PBEsol ΔSCF on r2SCAN+rVV10 geometries gives a surface Co atom (bonded to 7 Si, and to I of the adsorbate; 0.5 Å below the adsorbate-free surface's top heavy atom; one of 3 alike) beside intact adsorbed SiI4 on clean CoSi₂(111) with the surface stacking sequence Si/Co/Si (coverage 0.91 × 10¹⁴ cm⁻²) (remark: its lab check passed, but had no case like this; its calibration, in a metal, may not carry over; at best metastable, as a reacted form is lower) a Co 2p3/2 binding energy (referenced to the Fermi level, calibrated to one measured line) of 778.34 eV.